{"formula": "ZnCN2", "sg": "I-4m2, no. 119", "xc": "a calculation of effective masses (r2SCAN on HSE06's structure, without spin-orbit coupling)", "average effective mass of holes [m0]": 0.92, "conduction-band density of states effective mass [m0]": 0.67, "effective electron mass mn* in the direction of lowest mass [m0]": 0.59, "heaviest principal electron mass [m0]": 0.90, "CB to CB+1 separation ΔE at the CBM k-point [eV]": 3.48, "valence-band DOS effective mass [m0]": 2.38}
{"formula": "InAlO3", "sg": "R3c, no. 161", "xc": "r2SCAN, averaged at 300 K", "average effective mass of holes [m0]": 2.65}
{"formula": "La2SnS5", "sg": "Pbam, no. 55", "xc": "r2SCAN+rVV10, averaged at 300 K", "average effective mass of holes [m0]": 0.68}
{"formula": "TlGe2IBr4", "sg": "I4/mcm, no. 140", "xc": "r2SCAN, averaged at 300 K", "average effective mass of holes [m0]": 2.46}
{"formula": "CsMnBr3", "sg": "P63/mmc", "xc": "r2SCAN+U+rVV10, averaged at 300 K", "average effective mass of holes [m0]": 3.32}
{"formula": "BaSi2O5", "sg": "Pnma", "xc": "r2SCAN, averaged at 300 K", "average effective mass of holes [m0]": 4.24}
{"formula": "K2MgSnS4", "sg": "P2/m, no. 10", "xc": "r2SCAN, averaged at 300 K", "average effective mass of holes [m0]": 1.39}
{"formula": "La2NiMnO6", "sg": "P21/c", "xc": "r2SCAN+U, averaged at 300 K", "average effective mass of holes [m0]": 1.02}
{"formula": "WMoSe4", "sg": "P-6m2", "xc": "r2SCAN, averaged at 300 K", "average effective mass of holes [m0]": 0.72}
{"formula": "HgZnI4", "sg": "P21/m, no. 11", "xc": "r2SCAN, averaged at 300 K", "average effective mass of holes [m0]": 1.05}
{"formula": "Cr2Se2IBr", "sg": "Ama2", "xc": "r2SCAN+rVV10, averaged at 300 K", "average effective mass of holes [m0]": 0.31}
{"formula": "CaSi2H4I2", "sg": "P3m1, no. 156", "xc": "r2SCAN, averaged at 300 K", "average effective mass of holes [m0]": 0.55}
{"formula": "Cs2PdI2Cl4", "sg": "I4/mmm, no. 139", "xc": "r2SCAN, averaged at 300 K", "average effective mass of holes [m0]": 1.569}
{"formula": "Ca2Mn4As3P", "sg": "P4mm, no. 99", "xc": "r2SCAN+rVV10, averaged at 300 K", "average effective mass of holes [m0]": 0.89}
{"formula": "demicheleite-(I) (BiSI)", "xc": "r2SCAN, averaged at 300 K", "average effective mass of holes [m0]": 1.12}
{"formula": "LiBiO2", "sg": "Ibam, no. 72", "xc": "r2SCAN+D4, averaged at 300 K", "average effective mass of holes [m0]": 1.09}